Computed values

We ran r²SCAN on NbMnNiPt intermetallic (Pmmm, orthorhombic) and found that its niobium electric field gradient (EFG) asymmetry parameter is 0.59 and its manganese electric field gradient (EFG) asymmetry parameter is 0.24.
When the 193Ir Mössbauer spectrum of Ti₂Ni₂RhIrAl₂ (P4̄m2, tetragonal) is calculated with r²SCAN, the quadrupolar splitting for Ir is 0.11 mm/s, the EFG tensor eigenvalue Vzz for Ir is 0.66 ×10²¹ V/m² and the iridium electric field gradient (EFG) asymmetry parameter is 0.79.
We ran r2SCAN+rVV10 on In2S3 (P61) and found that its root-mean-square displacement of In along one axis at 298 K is 0.123 angstrom and its root-mean-square displacement of S along one axis at 298 K is 0.121 angstrom.
When the point defect Mo_{V} in Ba₂VN₃ (barium vanadium nitride) (Cmce, orthorhombic) (in the growth that favours it most) is calculated with r2SCAN with HSE06 band edges (remark: further charges may be stable), the formation energy with the Fermi level at midgap is -0.69 eV.
When Sm₃Rh₂ intermetallic (R3̄, rhombohedral) is calculated with r²SCAN, the formation energy is -0.7 eV atom⁻¹.
When the point defect As_{Ga} in InGa₃As₄ (indium gallium arsenide) (P4̄3m, cubic) is calculated with HSE06, the (+/2+) defect level above the top of the valence band is 0.44 eV, the (+/2+) defect level below the bottom of the conduction band is 0.55 eV, the (0/+) defect level above the top of the valence band is 0.79 eV and the (0/+) defect level below the bottom of the conduction band is 0.21 eV.
We ran r2SCAN with HSE06 band edges on Sc on Hf's site in Ca2Al2Hf2O9 (Pbcn) (in the growth that favours it most) and found that its formation energy with the Fermi level at midgap is -0.67 eV.
We ran r²SCAN on the 193Ir Mössbauer spectrum of Hf4MnIr2 (R-3m) and found that its quadrupolar splitting for Ir is -0.10 mm/s, its EFG tensor eigenvalue Vzz for Ir is -0.67 ×10²¹ V/m² and its iridium electric field gradient (EFG) asymmetry parameter is 0.00.
We ran r2SCAN+rVV10 shifted to the HSE06 gap on Ba₃Sr₂As₃ (barium strontium arsenide) (P6₃/mcm, hexagonal) and found that its theoretical absorption onset relative to the band gap is 0.32 eV, its energy at which direct absorption first reaches 10 per micrometre is 1.28 eV and its ideal solar cell efficiency for a 0.5 μm thick absorber with direct absorption only is 19.8 %.
We ran r2SCAN+U on CaZnFe(AsO₄)₂(O₂) (P1̄, triclinic) and found that its theoretical Eg is 1.1 eV.
We ran r2SCAN+rVV10 on AuSe₄S₂Cl₂ (P1̄, triclinic) and found that its EFG tensor eigenvalue Vzz for Au is 22.1 ×10²¹ V/m², its gold electric field gradient (EFG) asymmetry parameter is 0.11, its Au NQCC (absolute value) is 292 MHz and its maximum gold nuclear quadrupole resonance (NQR) frequency is 146 MHz.
We ran r2SCAN with spin–orbit coupling on BiFeF₆ (bismuth iron fluoride) (R3̄, rhombohedral) and found that its magnetic anisotropy constant K is 0.070 MJ/m³ and its E_MAE is 0.053 meV per magnetic atom.